DFT results

Formula  Space group  Functional  Result
PuFeAl  C2/m  r²SCAN  mean Pu Bader volume 22.0 Å³; mean Fe Bader volume 18.1 Å³; mean Al Bader volume 15.2 Å³
Ca2 F8 Zr1  I-42m, No. 121  r²SCAN  mean Ca Bader volume 11.9 Å³; mean Zr Bader volume 9.3 Å³; mean F Bader volume 14.8 Å³
Cu5 Mg4 O18 Te3  C2/c, No. 15  r²SCAN+U  mean Cu Bader volume 9.4 Å³; mean Mg Bader volume 5.0 Å³; mean Te Bader volume 8.5 Å³; mean O Bader volume 13.4 Å³
CrB-type ThRh  -  r²SCAN  mean Th Bader volume 22.6 Å³; mean Rh Bader volume 23.8 Å³
Mg2 N4 Sc1 U1  P2/m, No. 10  r²SCAN  mean Mg Bader volume 5.2 Å³; mean Sc Bader volume 8.8 Å³; mean U Bader volume 15.2 Å³; mean N Bader volume 15.5 Å³
Bi2 Ca1 Np1 O8  Cmmm, No. 65  r²SCAN  mean Ca Bader volume 12.1 Å³; mean Bi Bader volume 15.8 Å³; mean Np Bader volume 14.3 Å³; mean O Bader volume 15.3 Å³
Pt1 Y2  C2/m, No. 12  r²SCAN  mean Y Bader volume 22.1 Å³; mean Pt Bader volume 34.7 Å³
B2 Mn5 Mo2 W1  P4/mbm, No. 127  r²SCAN  mean W Bader volume 16.2 Å³; mean Mo Bader volume 14.6 Å³; mean Mn Bader volume 10.5 Å³; mean B Bader volume 9.2 Å³
Y8InSe4  I4/m  r²SCAN+rVV10  mean Y Bader volume 23.3 Å³; mean In Bader volume 46.7 Å³; mean Se Bader volume 30.0 Å³
Sc1 Zr2  C2/m, No. 12  r²SCAN  mean Sc Bader volume 15.3 Å³; mean Zr Bader volume 27.9 Å³
Bi3 O14 P3  C2, No. 5  r²SCAN  mean Bi Bader volume 17.8 Å³; mean P Bader volume 2.8 Å³; mean O Bader volume 15.0 Å³
KCd2Zn2P3  R-3m  r²SCAN  mean K Bader volume 21.1 Å³; mean Cd Bader volume 21.1 Å³; mean Zn Bader volume 15.5 Å³; mean P Bader volume 28.4 Å³
Hf1 Mg2 Pd3  Cmmm, No. 65  r²SCAN  mean Mg Bader volume 5.8 Å³; mean Hf Bader volume 13.4 Å³; mean Pd Bader volume 25.2 Å³
FeAuBr4  P-42c  r²SCAN+U+rVV10  mean Fe Bader volume 12.6 Å³; mean Au Bader volume 27.4 Å³; mean Br Bader volume 35.5 Å³
Ag1 Cr1 O4  P2_1/c, No. 14  r²SCAN  mean Ag Bader volume 18.2 Å³; mean Cr Bader volume 7.2 Å³; mean O Bader volume 14.6 Å³
PbBiO2Br  Cmcm  r²SCAN  mean Pb Bader volume 22.4 Å³; mean Bi Bader volume 20.8 Å³; mean O Bader volume 13.6 Å³; mean Br Bader volume 34.0 Å³
Ru1 Sb6 Zn1  C2/m, No. 12  r²SCAN+rVV10  mean Ru Bader volume 19.8 Å³; mean Zn Bader volume 16.0 Å³; mean Sb Bader volume 28.8 Å³
Fr2 I2 K2 O1  I4/mmm, No. 139  r²SCAN+rVV10  mean Fr Bader volume 45.8 Å³; mean K Bader volume 21.5 Å³; mean O Bader volume 21.5 Å³; mean I Bader volume 57.5 Å³
Ge1 Mo1 O6 V1  Pc, No. 7  r²SCAN+U  mean Ge Bader volume 6.1 Å³; mean V Bader volume 7.0 Å³; mean Mo Bader volume 10.2 Å³; mean O Bader volume 11.5 Å³
Mg2 Ru1 Y2  I4/mmm, No. 139  r²SCAN  mean Y Bader volume 18.1 Å³; mean Mg Bader volume 26.4 Å³; mean Ru Bader volume 30.3 Å³
Cu1 In1 Pd2  P4/mmm, No. 123  r²SCAN  mean Pd Bader volume 17.0 Å³; mean Cu Bader volume 12.3 Å³; mean In Bader volume 14.7 Å³
Ba2 Pb1 Pu1 S5  Cmc2_1, No. 36  r²SCAN+rVV10  mean Ba Bader volume 26.9 Å³; mean Pb Bader volume 25.4 Å³; mean Pu Bader volume 19.9 Å³; mean S Bader volume 30.3 Å³
C1 Fe2 Mn1 Zn1  P4/mmm, No. 123  r²SCAN  mean Mn Bader volume 11.0 Å³; mean Fe Bader volume 11.5 Å³; mean Zn Bader volume 14.4 Å³; mean C Bader volume 9.5 Å³
Al2 Au3 Ba1  Cmcm, No. 63  r²SCAN  mean Ba Bader volume 26.8 Å³; mean Au Bader volume 29.4 Å³; mean Al Bader volume 7.7 Å³